DFT results

1. interstitial O near the Si₂N₂O/Si(001) interface, interface 2, 0.3 Å deep in Si, 2 bonded Si neighbours when charged 0, 2 when charged -2: HISS (remark: one site in one model; shallow levels aren't counted) defect charge stable across the Si bandgap 0.00 e
2. regular Si atom (as a self-trapping site) near the interface of SiO2 on Si(110), a-SiO₂ side, 4.4 Å from interface 1, site with 4 O nearest neighbors: TASK (remark: one site in one model; shallow levels aren't counted) defect charge stable across the Si bandgap 0.00 e
3. regular Hf atom (as a self-trapping site) near the interface of La-doped HfO2/SiO2 on Si(001), site bound to 5 O in a-HfO₂, 3.9 Å away from interface 2, the first between SiO₂ and HfO₂: r²SCAN (remark: one site in one model; shallow levels aren't counted) defect charge stable across the Si bandgap 0.00 e
4. near-interface O vacancy with incorporated Cl in the HfO₂/Si(001) stack, in amorphous HfO₂, 0.3 Å from interface 1, where the upper (001) face of Si meets HfO₂: HISS (remark: one site in one model; shallow levels aren't counted; the defect moves or rebonds away from this site; includes a wider rearrangement of the stack) defect charge stable across the Si bandgap 1 e
5. near-interface C_Si in the Si₄O₅N₂/Si(001) system, a-Si₄O₅N₂ side, 1.5 Å from interface 2, local coordination 1 N + 3 O: r²SCAN (remark: one site in one model; shallow levels aren't counted) defect charge stable across the Si bandgap 0.00 e
6. an O vacancy with added N near the interface of Al2O3 on Si(001), 0.2 Å into the amorphous Al2O3 from interface 1, the upper (001) face of Si against Al2O3: TASK (remark: one site in one model; shallow levels aren't counted) defect charge stable across the Si bandgap -1 e